DFT results

tetragonal F$_{2}$Na$_{5}$P (No. 123), at 6 GPa; r2SCAN+D3(BJ); ΔV/V -18.67 %
trigonal CdO$_{6}$Zn$_{5}$ (No. 156), at 4 GPa; PBE; ΔV/V -3.075 %
YAlO3 (R-3), at 2 GPa; PBEsol; ΔV/V -1.091 %
hexagonal AuGeSc (No. 186), at 10 GPa; r²SCAN; ΔV/V -7.333 %
rhombohedral Li$_{2}$NbO$_{6}$Ta (No. 148), at 4 GPa; PBE; ΔV/V -2.623 %
trigonal B$_{2}$GaN$_{2}$P (No. 156), at 15 GPa; LDA; ΔV/V -6.125 %
tetragonal Mg$_{3}$O$_{4}$Zn (No. 123), at 5 GPa; PBEsol; ΔV/V -2.779 %
tetragonal Co$_{2}$MoSi$_{2}$V (No. 115), at 6 GPa; PBE; ΔV/V -2.802 %
trigonal AlBN$_{2}$ (No. 156), at 4 GPa; rev-vdW-DF2; ΔV/V -1.761 %
Ti2InN (P63/mmc), at 9 GPa; PBEsol; ΔV/V -5.149 %
Ni2Ge (P63/mmc), at 15 GPa; PBE; ΔV/V -6.868 %
rhombohedral AgFLuP (No. 160), at 2 GPa; PBE+D3(BJ); ΔV/V -1.999 %